First-principles data

According to PBEsol, with HSE06's band energies, RbNaTa2O6 [P4/mmm] has an acoustic-phonon share of the inverse hole mobility 1/μ_h (nearest 5%) of 10 %, a τ_m (holes) of 6 fs, a μ_p ∥ c (uniaxial crystal) of 5 cm2/V·s, a μ_p along the axis of maximum hole mobility, from full matrix elements of 5 cm2/V·s, a magnitude of the Seebeck coefficient at a hole concentration of 10¹⁸ cm⁻³ in that model of 710 μV K⁻¹ and a hole DOS effective mass from the HSE06 band structure of 7.73 mₑ.
According to DFT-PBEsol, Rh3Ca2Ge [R-3m] has an Allen–Dynes logarithmic average frequency of 14.7 meV, a London magnetic penetration depth of the defect-free crystal of 57 nm, a superconducting coherence length in the clean limit of 3777 nm and an electron–phonon coupling constant times mean square phonon energy of 98 meV².
According to r2SCAN+U, VO4Se [P2_1/c] has an enthalpy of formation of -1.67 eV per atom.
According to r2SCANh, TiGeO4 [Cmmm] has an enthalpy of formation of -2.58 eV per atom.
According to r2SCAN with independent particles and HSE06's gap, at long wavelengths, Sr2DyTaO6 [P21/c] (gap: HSE06, wavelength: 470, thickness: 500) has an independent-particle refractive index in the long-wavelength limit of 1.958 and a static birefringence Δn (IPA) of 0.010.
At the r2SCAN+rVV10 level, Pt2Mo-type Ni2Mo shows a density of 9.91 g cm⁻³, an energy above the lowest-energy combination of other phases of 7 meV per atom, a cohesive energy of the solid of 5.32 eV per atom and a DOS at the Fermi level of 0.68 per eV per atom.
At the DFT-r2SCAN level, AlMoZr [Imma] shows a volume of 17.9 Å3/atom.
According to r2SCAN+rVV10, TaHf4N4 [I4/m] has an enthalpy of formation of -1.71 eV per atom.